DFT results

Q: What does rVV10 give for a freestanding sheet of SrMgBiI (space group R-3m) (2-layer)?
A: The EA is 3.80 eV.

Task: estimate the r2SCAN+D4 result for the (010) facet of CsK2Br3 (space group Immm) (3.4 Å thick).
Answer: EA 0.98 eV

Task: estimate the DFT-PBEsol result for the (010) facet of SrCF (space group C2/m) (8.1 Å thick).
Answer: EA 1.42 eV

Q: What does rVV10 give for a freestanding sheet of PtSSe (space group Cm) (2-layer) (remark: doubtful)?
A: The EA is 4.72 eV.

Q: What does DFT (r2SCAN) give for the (010) facet of Cd3HgS3Se (space group Cm) (4.2 Å thick)?
A: The EA is 3.79 eV.

Task: estimate the hybrid DFT (HSE06) result for the (100) facet of Mg2CdS2Se (space group Cmc2_1) (18.5 Å thick).
Answer: EA 3.28 eV

Q: What does DFT (LDA) give for the (010) facet of La3ScO6 (space group Amm2) (18.7 Å thick)?
A: The EA is 2.06 eV.

Task: estimate the DFT-PBEsol result for the (100) facet of CuIn2AsTe2 (space group I-4m2) (8.7 Å thick).
Answer: EA 4.14 eV

Task: estimate the DFT-PBEsol result for the (100) facet of CuHg2BS4 (space group I-4) (10.9 Å thick).
Answer: EA 5.07 eV

Task: estimate the r2SCAN+SOC result for the (11-20) surface of LaAgPb (space group P63mc) (7.3 Å film).
Answer: EA 3.69 eV

Task: estimate the DFT (r2SCAN) result for the (110) facet of CaLaCuTe3 (space group P2_1/m) (7.7 Å thick).
Answer: EA 3.03 eV

Task: estimate the DFT (r2SCAN) result for the (001) facet of SbAlTe3 (space group P-1) (21.5 Å thick).
Answer: EA 4.36 eV